Computed values

* zirconium-copper-tantalum-phosphorus glass (32 at.% Zr, 31 at.% Cu, 19 at.% Ta and 18 at.% P): r²SCAN (remark: a learned potential made the glass; the density missed its lab check) mean coordination by solid-angle shells 11.617, mean bond length by solid-angle shells 2.863 Å